DFT results

formula & space group & case & experiment & theory & remark & result \\
\hline
Zn$_2$CdTe$_3$ & Cmc2$_1$, no. 36 & (100) surface plane, thickness t = 19.7 Å & - & r²SCAN+rVV10 & - & surface formation energy 0.4 J/m² \\
RaAs$_2$O$_6$ & P$\bar{3}$1m, no. 162 & (11$\bar{2}$0) surface plane, thickness t = 9.9 Å & - & rMS-RPBEl & doubtful: it includes the strain energy of another functional's geometry & surface formation energy 0.4 J/m² \\
HFeO$_2$ & P1, no. 1 & point defect V$_{\mathrm{O}}^{0}$ (site 3 of 4), calculated in a cell of 32 atoms & - & r²SCAN+rVV10 & - & calculated largest energy gap near the Fermi level 1.465 eV; calculated E$_{gap}$ (HOMO-LUMO) 1.465 eV \\
Ba$_2$SrS$_3$ & P$\bar{3}$m1, no. 164 & (10$\bar{1}$0) surface plane, thickness t = 11.4 Å & - & HSE06 & - & average distance from each atom to its closest neighbor 2.928 Å; film thickness t from the outermost nuclear positions 9.847 Å; closest atom–atom distance 2.797 Å \\
RuPt$_5$ & P4/mmm, no. 123 & (101) surface plane, thickness t = 8.0 Å & - & PET-OMAD-S (machine-learned potential) & - & surface formation energy 2.2 J/m² \\
InGaPSb & I2$_1$2$_1$2$_1$, no. 24 & point defect V$_{\mathrm{P}}^{0}$, 32-atom simulation cell, with respect to the elemental phases & - & HSE06 & doubtful: it includes the strain energy of another functional's geometry & formation energy 3.0 eV \\
Mg5Zn & R32 & neutral Mg-on-Zn antisite, 48-atom cell, Zn-rich & - & OFR2 & doubtful: it includes the strain energy of another functional's geometry & formation energy -0.1 eV \\
ordered SnS$_{0.8}$Se$_{1.2}$ & P3m1, no. 156 & point defect V$_{\mathrm{Se}}^{0}$ (site 2 of 6), 45-atom simulation cell, with respect to the elemental phases & - & r²SCAN+D3(BJ) & - & formation energy 1.6 eV \\
HgZnCdSSe2 & P1 & - & - & PBEsol & doubtful: it relaxed to a cell whose proportions differ from the given one's by over 8% & volume 25 Å³/atom \\
ordered Hf$_{0.5}$Ti$_{0.5}$O$_2$ & Pnc2, no. 30 & point defect V$_{\mathrm{Ti}}^{0}$, calculated in a cell of 24 atoms & Hf0.5Ti0.5O2 (orthorhombic, Pbcn): optical gap = 3.42 eV (nanostructure, nanocrystalline sputtered film, allowed indirect transition, optical transmission) & RS-DDH & - & calculated largest energy gap near the Fermi level 2.153 eV; calculated E$_{gap}$ (HOMO-LUMO) 2.153 eV; net spin magnetic moment per cell 4 Bohr magnetons; largest local spin magnetic moment μ$_{spin}$ 0.791 Bohr magnetons \\
MgZn$_6$Te$_7$ & R3m, no. 160 & - & - & HSE06 & - & calculated largest energy gap near the Fermi level 2.241 eV; calculated E$_{gap}$ (HOMO-LUMO) 2.241 eV \\
PtTe2 & C2/m & Ga substituting for Pt, 1 in 12 & - & vdW-DF2 & doubtful: it includes the strain energy of another functional's geometry & substitution energy E$_{sub}$ 0.4 eV \\
BaZnAl$_3$ & - & film with its surfaces parallel to the (100) planes, about 13 Å thick, with cadmium in place of the outermost zinc & - & HSE06 & - & vacuum work function 3.6 eV \\
Zr$_3$Pd$_4$P$_2$As$_2$ & I$\bar{4}$2m, no. 121 & - & - & HSE06 & - & crystallographic density D$_x$ 7.082 g/cm3; average distance from each atom to its closest neighbor 2.572 Å; length of lattice vector a 5.983 Å; length of lattice vector c 11.94 Å; mean separation ⟨d⟩ between phosphorus and its 4 closest neighbors 2.571 Å \\
BaAuNiSn2 & P4/nmm & (100) surface, 7.0 Å film & - & r2SCAN & - & surface formation energy 0.7 J/m² \\
BaRuP & P4/nmm, no. 129 & (101) surface plane, thickness t = 7.4 Å & - & r2SCAN & - & surface formation energy 0.9 J/m² \\
HfZrTaSi$_6$ & P2, no. 3 & point defect Nb$_{\mathrm{Ta}}$, 1 out of 4 & - & r2SCAN & - & length of lattice vector a 4.881 Å; b-axis lattice constant 6.757 Å; length of lattice vector c 4.907 Å; doped-site bond distance d$_{avg}$, averaged over the 10 nearest neighbours 2.760 Å; volumetric strain based on volume per atom 0.145 % \\
Zr$_3$Nb$_2$MoN$_6$ & P$\bar{6}$m2, no. 187 & - & - & PET-OMAD-S (machine-learned potential) & - & E$_{form}$ -1.5 eV atom⁻¹ \\
Sc2Pd2Sn & P4/mbm & - & - & HSE06 & - & D(E) averaged from about 0.4 eV below to about 0.4 eV above E$_F$ 0.441 states/eV per atom \\
MgIn$_2$Po$_4$ & I$\bar{4}$2m, no. 121 & - & - & PET-MAD-S 1.6 (machine-learned potential) & - & VRH shear modulus G 10.66 GPa; modulus of elasticity (Hill average) 27.57 GPa; elastic tensor component C$_{11}$ 34.09 GPa; elastic tensor component C$_{12}$ 21.10 GPa; elastic tensor component C$_{13}$ 16.77 GPa; elastic tensor component C$_{33}$ 26.06 GPa \\
La3Bi7 & Cmmm & (100) surface, 9.7 Å film & - & PBEsol & - & surface formation energy 0.6 J/m² \\
NaScPb2O6 & R3 & neutral Sc interstitial, 30-atom cell, from the pure elements & - & MACE-MPA-0 (machine-learned potential) & - & formation energy -6.5 eV \\
NbFe$_4$B$_2$ & Cmmm, no. 65 & (100) surface plane, thickness t = 6.7 Å & - & HSE06 & - & calculated energy band gap 0.0 eV \\
BaZnSn & P6$_3$/mmc, no. 194 & point defect Ga$_{\mathrm{Zn}}$, 1 out of 8 & - & r2SCAN & - & substitution energy E$_{sub}$ -0.1 eV \\
Co$_2$NiCu & I$\bar{4}$m2, no. 119 & (100) surface plane, thickness t = 3.5 Å & - & r2SCAN & doubtful: it includes the strain energy of another functional's geometry & surface formation energy 2.2 J/m² \\
HgZn2S3 & P21 & Ag substituting for Hg, 1 in 4 & - & HSE06 & doubtful: it includes the strain energy of another functional's geometry & substitution energy E$_{sub}$ 1.2 eV \\
titanite-type CaGe2O5 & C2/c & Au substituting for Ge (4-fold site), 1 in 8 & - & DD-RSH-CAM & - & calculated largest energy gap near the Fermi level 2.760 eV; calculated E$_{gap}$ (HOMO-LUMO) 2.760 eV; net spin magnetic moment per cell 1 Bohr magnetons; largest local spin magnetic moment μ$_{spin}$ 0.208 Bohr magnetons \\
Pt$_3$Cu$_5$ & R$\bar{3}$m, no. 166 & point defect Co$_{\mathrm{Pt}}$, 1 out of 12 & - & PBEsol & - & D(E) averaged from about 0.4 eV below to about 0.4 eV above E$_F$ 0.574 states/eV per atom; spin polarization near the Fermi level -14.13 %; largest local spin magnetic moment μ$_{spin}$ 1.614 Bohr magnetons \\
manganese aluminum (MnAl) & Pm$\bar{3}$m, no. 221 & point defect Be$_{\mathrm{Al}}$, 1 out of 16 & - & PBEsol & - & D(E) averaged from about 0.4 eV below to about 0.4 eV above E$_F$ 0.923 states/eV per atom; spin polarization near the Fermi level -74.47 %; net spin magnetic moment per cell 30.23 Bohr magnetons; largest local spin magnetic moment μ$_{spin}$ 2.051 Bohr magnetons \\
VWIr$_2$ & P4/mmm, no. 123 & point defect He$_{\mathrm{i}}^{0}$, 32-atom simulation cell, with respect to the elemental phases & - & r2SCAN & - & formation energy 5.0 eV \\
Zr$_3$C$_2$ & R$\bar{3}$m, no. 166 & point defect V$_{\mathrm{Zr}}^{0}$ (6-fold site), supercell size: 35 atoms, chemical potential limit: C-rich & - & rev-vdW-DF2 & doubtful: it includes the strain energy of another functional's geometry & formation energy 6.1 eV \\
YbCdGe & P31m, no. 157 & - & - & PBEsol & doubtful: two programs disagree under PBEsol & D(E) averaged from about 0.4 eV below to about 0.4 eV above E$_F$ 3.271 states/eV per atom \\